Task: estimate the r²SCAN result for YAuP₂ (I4̄m2).
Answer: D(E) averaged from about 0.2 eV below to about 0.2 eV above EF 0.250 states/eV per atom, Fermi-surface average of vF 5.058 10⁵ m/s, Drude ħω_p (rms average over x, y and z) 3.202 eV, Drude ħω_p (ab-plane component) 3.319 eV, c-axis unscreened plasma energy 2.953 eV and ρ × λ (directional average) 31.93 10⁻¹⁶ Ω m²

Q: What does HSE06 give for K₂AlH₅ (P4/mmm)?
A: The V/N is 15.5 Å³/atom.

Task: estimate the HSE06+D3(BJ) result for Ca4AgAs (P2/m).
Answer: D(E) averaged from about 0.2 eV below to about 0.2 eV above EF 0.329 states/eV per atom, shear modulus (VRH average) 9.92 GPa, isotropic Young's modulus in the Voigt–Reuss–Hill (VRH) scheme 26.30 GPa and Poisson's ratio (Hill) 0.326

Task: estimate the r²SCAN result for RbKPtC2 (P3m1).
Answer: V/N 25.1 Å³/atom